Calculated properties

| formula | symmetry | functional | calculated smallest valence-to-conduction band gap at the same k-point [eV] |
|---|---|---|---|
| BaYNaSe3 | Cmcm | GW (G0W0 from r2SCAN) | 3.066 |